With r²SCAN, we obtain for calcium gallium silicide (Ca2GaSi3) (space group Fmmm, no. 69) a shortest Si–Si bond length of 2.32 angstrom, a Ga–Si nearest-neighbor distance of 2.37 angstrom, a Ca–Si nearest-neighbor distance of 3.17 angstrom and a Ca–Ga nearest-neighbor distance of 3.20 angstrom.

Calculations on Ti3CoPd2 (space group P4/mmm) with r²SCAN yield a Ti–Co nearest-neighbor distance of 2.57 angstrom and a Ti–Pd nearest-neighbor distance of 2.70 angstrom.

With r²SCAN+U, we obtain for europium magnesium neptunium oxide (Eu2MgNpO6) (space group C2/m, no. 12) a Mg–O nearest-neighbor distance of 2.05 angstrom, a Np–O nearest-neighbor distance of 2.08 angstrom and a Eu–O nearest-neighbor distance of 2.42 angstrom.

With r²SCAN, we obtain for zirconium gallium silicide (ZrGaSi) (space group Cmcm, no. 63) a shortest Si–Si bond length of 2.51 angstrom, a shortest Ga–Ga bond length of 2.67 angstrom and a Zr–Si nearest-neighbor distance of 2.73 angstrom.

Calculations on manganese iridium germanide (MnIrGe) (space group P-62m, no. 189) with r²SCAN yield an Ir–Ge nearest-neighbor distance of 2.55 angstrom and a Mn–Ir nearest-neighbor distance of 2.68 angstrom.

Calculations on cesium cadmium indium chloride (CsCdIn2Cl5) (space group I4/mcm, no. 140) with r²SCAN+rVV10 yield a Cd–Cl nearest-neighbor distance of 2.47 angstrom, an In–Cl nearest-neighbor distance of 3.04 angstrom and a Cs–Cl nearest-neighbor distance of 3.50 angstrom.

With r²SCAN, we obtain for the Fe-Ni-Zn compound FeNi3Zn2 (space group P4/mmm, no. 123) a Fe–Ni nearest-neighbor distance of 2.48 angstrom and a Ni–Zn nearest-neighbor distance of 2.49 angstrom.

With r²SCAN+U, we obtain for lithium neptunium fluoride (LiNpF4) (space group C2/c, no. 15) a Li–F nearest-neighbor distance of 1.89 angstrom and a Np–F nearest-neighbor distance of 2.38 angstrom.

Calculations on francium tantalum bromide (FrTaBr6) (space group C2/c, no. 15) with r²SCAN+rVV10 yield a Ta–Br nearest-neighbor distance of 2.52 angstrom and a Fr–Br nearest-neighbor distance of 3.76 angstrom.

Calculations on Ni8As2P (space group C2/m, no. 12) with r²SCAN yield a Ni–P nearest-neighbor distance of 2.24 angstrom and a Ni–As nearest-neighbor distance of 2.31 angstrom.

Calculations on vanadium zinc carbide (V3ZnC) (space group Cmcm, no. 63) with r²SCAN yield a V–C nearest-neighbor distance of 1.98 angstrom and a V–Zn nearest-neighbor distance of 2.59 angstrom.

Calculations on Sr5Si2Bi (space group I4/mcm) with r²SCAN yield a shortest Si–Si bond length of 2.57 angstrom, a Sr–Si nearest-neighbor distance of 3.23 angstrom and a Sr–Bi nearest-neighbor distance of 3.55 angstrom.